First-principles data

Calculations on C14 Co₂Ta (space group P6₃/mmc) ((0001)-plane biaxial strain: +0.5%) with PBEsol yield an electronic DOS in a window of about ±0.4 eV centered on the Fermi energy of 1.438 states/eV per atom, a strain energy of 0.998 meV per atom and a mean in-plane stress (negative in compression) of 2.591 GPa.